DFT results

| Formula | Case | Method | Remark | Result |
|---|---|---|---|---|
| O at an interstitial site in amorphous In-Ga oxide (In:Ga = 1:5 at. ratio) | - | DFT (r2SCAN) | a learned potential made the glass; not checked against measurements, and a related check on crystals missed | standard deviation of the (0/-2) charge transition level over sites 0.19 eV |
| GaN (wurtzite), In content 16.7% of cation sites | (0001) epitaxial film, biaxial strain of +2%, alloy modelled by one Ga40In8N48 SQS, spatially uniform P reversal passing through hexagonal BN-like layers | DFT-PBEsol | not checked against measurements | polarization switching barrier 438.1 meV per formula unit; energy of the switched state referenced to the as-built state, dopants staying on the same sites 0.0 meV per formula unit; switched charge density along c divided by two (Ps) 121.1 μC cm⁻² |